Computed values

* CdSm₂Y in P4mm: PET-OMat-S (machine-learned potential) V/N 30.4 Å3/atom